DFT results

Calculations on MoBrCl3 (P-1, No. 2) with r2SCAN+U+rVV10 yield a Curie–Weiss temperature of -7.0 K.

With r²SCAN, we obtain for Rb2AgCaF6 (P4/mmm) a Curie–Weiss temperature of 298 K.